Calculated properties

When the silicon-II (110) surface (6.7 Å slab) is calculated with DFT (PBEsol), the mean nearest-neighbour distance is 2.433 Å, the film thickness (nucleus to nucleus) is 5.054 Å and the shortest nearest-neighbor distance is 2.433 Å. We ran DFT (PBE) on the (110) surface of HfNbC2 (space group P4/mmm) (9.1 Å film) and found that its mean nearest-neighbour distance is 2.203 Å, its film thickness (nucleus to nucleus) is 6.881 Å and its shortest nearest-neighbor distance is 2.067 Å.